First-principles data

Calculations on In_i in In2SSe2 (I41md) with r2SCAN+rVV10 yield a volume that one added In atom takes up of 21.1 Å³ and a change of the cell's net moment with one In atom added of 0.00 μB.